YAg2Al2(110) surface (space group #129), 8.5 Å slab by GGA-PBEsol -> specific surface energy 1.36 J/m²